Q: What does RPBE//r2SCAN+rVV10 give for the reaction 1/2 Br2(g) → Br(surface) on clean Al(110) surface after uptake of 6.7 Br atoms/nm² (0.90 nm² slab cell) (remark: r2SCAN+rVV10 missed its lab check)?
A: The mean differential reaction energy over the range from zero to this coverage is -1.62 eV and the average ΔE of reaction over the coverage range from 4.4 per nm² to the present coverage is -1.48 eV.

Q: What does rev-vdW-DF2//r2SCAN+rVV10 give for the reaction Cl(surface) + 1/2 F2(g) → F(surface) + 1/2 Cl2(g) on Si(111) with one Cl on every top Si atom after Cl→F exchange of 0.9 per nm² (1.15 nm² slab cell) (remark: r2SCAN+rVV10 missed its lab check on metals)?
A: The mean differential reaction energy over the range from zero to this coverage is -1.99 eV.